Simulation summary

[PBE] ordered Sr₀.₅Ba₀.₅HfO₃ (P4/mmm), -0.8% (110) biaxial strain: volume = 14.3 Å³ per atom
[PBE] ordered In₀.₅Ga₀.₂₅Al₀.₂₅Sb (P3m1), -2.4% (11-20) biaxial strain: volume = 32.2 Å³ per atom
[rev-vdW-DF2] TiSSe (P-3m1): volume = 20.5 Å³ per atom
[EAM (force field)] Al₃CuCo₂ (C2/m), -1.2% (001) biaxial strain (remark: doubtful: it relaxed to a cell whose proportions differ from the given one's by over 8%): volume = 13.7 Å³ per atom
[MACE-MPA-0 (machine-learned potential)] ZnCdGeSiO6 (R3): volume = 10.7 Å³ per atom
[GFN1-xTB (tight binding)] Ga₇PAs₆ (R3m): volume = 23.8 Å³ per atom
[MACE-MPA-0 (machine-learned potential)] ordered Zr₀.₇₅Ti₀.₂₅O₂ (I-42m), +0.75% (001) biaxial strain: volume = 11.7 Å³ per atom
[MACE-MPA-0 (machine-learned potential)] Al₃ScO₆ (P-3m1): volume = 10.0 Å³ per atom